First-principles data

## amorphous HfO2 and amorphous SiO2 between TiN(001) electrodes with 1.7 more O per nm², Si atom (bonded to 3 O at 1.64 to 1.65 Å and 1 N at 1.67 Å; bonded to the added N; 3.6 Å into the amorphous SiO2 from the electrode's outer plane) at N on O's site (2.1 Å into the amorphous SiO2 from the electrode's outer plane) in a stack
LAK ΔSCF on r2SCAN geometries results
remark: atoms' shifts narrowly missed their lab check; one small model of the interface; the stack has a lower, rebuilt form; the oxide's binding energies are probably too high
Si 2p BE (vs. E_F, calibrated to one measured line): 102.18 eV